First-principles data

1. Mo (Im-3m), free-standing 1.12 nm thick (110) film, 5 atomic layers, 300 K, current along [1-1-1]: PBEsol on rescaled r2SCAN geometries (remark: not checked against measurements) ballistic conductance per width (Fermi level shifted by -0.2 eV) 19.5 G₀/nm, ballistic conductance per width (Fermi level shifted by -0.1 eV) 19.4 G₀/nm, ballistic conductance per width (Fermi level shifted by +0.1 eV) 22.9 G₀/nm, ballistic conductance per width (Fermi level shifted by +0.2 eV) 25.7 G₀/nm